At the HISS level, a Si3≡Si• dangling bond near the SiO2/Si(001) interface (0.7 Å into the Si from interface 2, total charge 0, reaction: Si-H + H2O → Si-OH + H2) (remark: one path at one site in one model; not checked against measurements) shows an initial state (IS) energy with the noninteracting neutral passivated defect and H2O gas molecule as the reference of -0.09 eV, an energy of the activated complex (ref. charge-neutral passivated site alone and free H2O) of 1.75 eV and a FS energy vs. lone neutral passivated center and H2O(g) of -0.24 eV.